Q: What does r²SCAN+D3(BJ) give for C28H26N4S4 (No. 2) (under 1.5 GPa) (remark: without LO-TO splitting)?
A: The highest optical phonon frequency at Γ is 3127 cm^-1.